tetragonal Cu$_{2}$ZnI$_{4}$ (copper zinc iodide) [P$\bar{4}$2m, tetragonal], point defect $\mathrm{Cd_{Zn}}$, 1/4 substitution; DFT-HSE06; unit-cell edge length a 6.155 Å; length of lattice vector c 6.039 Å; average nearest-neighbor distance at the 4-coordinate dopant site 2.812 Å; change in average atomic volume 1.600 %
monoclinic Ag$_{2}$ScYSr$_{2}$S$_{2}$Se$_{4}$ [C2/m, monoclinic]; PET-OMat-S (machine-learned potential); bulk elastic modulus 50 GPa
Sc4Ru3Si [P4/mmm], (110) surface, 11.4 Å film; optB88-vdW; N(E) within ~0.2 eV of E$_{F}$ 0.617 states/eV per atom
monoclinic Cr-Rh-Pt compound Cr$_{2}$Rh$_{3}$Pt$_{4}$(001) surface [C2/m, monoclinic], film 15.3 angstroms in thickness; PBEsol+DMFT (remark: not the ground state); calculated bandgap 0.0 eV
cubic U-V compound UV$_{2}$ [Fd$\bar{3}$m, cubic]; PBEsol+SOC; N(E) within ~0.4 eV of E$_{F}$ 1.800 states/eV per atom
rhombohedral Sb$_{4}$Te$_{3}$ [R$\bar{3}$m, rhombohedral], point defect $\mathrm{Se_{Te}}$ (site 1 of 3), 16.7% Se doping; HSE06+D3(BJ); calculated highest occupied to lowest unoccupied eigenvalue gap 0.117 eV
monoclinic Ga$_{5}$AlIn$_{2}$P$_{6}$Sb$_{2}$ [Pm, monoclinic]; GFN1-xTB (tight binding); volume 24 A^3/atom
rhombohedral Ta-W-Mo compound TaW$_{2}$Mo$_{2}$ [R$\bar{3}$m, rhombohedral], point defect $\mathrm{Ti_{W}}$, 1/14 substitution; DFT-r2SCAN; unit-cell edge length a 4.510 Å; length of lattice vector c 13.74 Å; average nearest-neighbor distance at the 8-coordinate dopant site 2.764 Å; change in average atomic volume -0.065 %